crystal	case	functional	remark	E_seg relative to the middle of the film (negative means favorable) [eV per Nb]
m-ZrO2 (001) slab in vacuum (P21/c, 6 cation layers)	2×1 cell, bare, 1 Nb on Zr sites and 1 N on O sites per 54 Å² cell, dopants in the outermost cation layer	r2SCAN+rVV10	this method missed its lab check	-0.724